Computed values

We ran PBEsol on a neutral La<sub>Ni</sub> center in LaIr<sub>3</sub>Ni<sub>2</sub> intermetallic (P6/mmm) (periodic cell with 36 atoms) and found that its density of states within about 0.4 eV of the Fermi energy is 0.878 states/eV per atom. When a Pb<sub>Si</sub> center (9-fold site) in BaRh<sub>6</sub>Si<sub>4</sub> (barium rhodium silicide) (P-6m2) (on 1 of 12 sublattice sites) is calculated with optB88-vdW, the density of states within about 0.4 eV of the Fermi energy is 0.414 states/eV per atom. When a neutral V<sub>S</sub> center in CaCu<sub>3</sub>S<sub>3</sub> (calcium copper sulfide) (R-3) (periodic cell with 28 atoms) is calculated with PBEsol, the density of states within about 0.4 eV of the Fermi energy is 0.448 states/eV per atom. When a neutral Co<sub>Si</sub> center (6-fold site) in Hf<sub>3</sub>Co<sub>4</sub>Si<sub>4</sub> (hafnium cobalt silicide) (Immm) (periodic cell with 33 atoms) is calculated with PBEsol, the density of states within about 0.4 eV of the Fermi energy is 0.747 states/eV per atom. When Ca<sub>2</sub>Rh<sub>4</sub>AlSi<sub>3</sub> (calcium rhodium aluminum silicide) (P-4m2) is calculated with rev-vdW-DF2, the density of states within about 0.4 eV of the Fermi energy is 0.434 states/eV per atom. We ran r2SCAN on a Ta<sub>Gd</sub> center in Gd<sub>2</sub>BiO<sub>2</sub> (gadolinium bismuth oxide) (I4/mmm) (doped with 25% tantalum) and found that its density of states within about 0.4 eV of the Fermi energy is 0.285 states/eV per atom, its spin polarization around the Fermi energy is 25.98 %, its net spin magnetic moment per cell is 21.37 μ_B and its largest local magnetic moment (spin contribution) is 6.765 μ_B. We ran TASK on IrB (iridium boride) (P6<sub>3</sub>/mmc) and found that its density of states within about 0.4 eV of the Fermi energy is 0.126 states/eV per atom. When a neutral V<sub>Rh</sub> center (next to 3 Ga, 4 La and 3 Rh) in La<sub>3</sub>Rh<sub>4</sub>Ga<sub>2</sub> intermetallic (C2/m) (periodic cell with 27 atoms) is calculated with PBEsol, the density of states within about 0.4 eV of the Fermi energy is 0.654 states/eV per atom.